vapor-phase ligand metathesis of SnCl$_4$ with SiF$_4$ giving SnCl$_3$F and SiClF$_3$ by ωB97X-D3(BJ) => interatomic distance R(Sn-F) of the newly created bond in the first product 1.89 Å, Mayer's bond order for the new tin-fluorine bond in the first-listed product 0.87, Hirshfeld charge of Sn in the first product 0.65 e, length of the newly formed Si–Cl bond in the second product 2.00 Å, Mayer bond order between the newly bonded Si and Cl atoms in the second product 1.28, q$_{Hirshfeld}$(Si) in product 2 0.59 e